Calculations on Mg<sub>3</sub>Pb<sub>12</sub>Te<sub>2</sub>S<sub>10</sub>Se<sub>3</sub> (Cm, #8) (intermediate pair) with HSE06 hybrid DFT yield a calculated largest E<sub>g</sub> near the Fermi energy of 1.010 eV, a calculated occupied-unoccupied gap of 1.010 eV and a pair association energy (negative favors association) of -0.008 eV.
Calculations on a neutral scandium-on-hafnium antisite defect in ScHfPtPd (F-43m, #216) (vs. pure elements, 32 atoms/cell) with r2SCAN meta-GGA (remark: doubtful) yield a formation energy E<sub>f</sub> of -0.7 eV.
With vdW-DF2, we obtain for the (100) facet of Cu<sub>8</sub>P (I4/mmm, #139) (slab thickness = 11.3 Å) a DOS within ~0.2 eV of E<sub>F</sub> of 0.309 states/eV per atom.
With DD-RSH-CAM, we obtain for S substituting for O (site 1 of 3) in CdZn2O3 (Cc) (1 in 18) a calculated largest E<sub>g</sub> near the Fermi energy of 2.444 eV and a calculated occupied-unoccupied gap of 2.444 eV.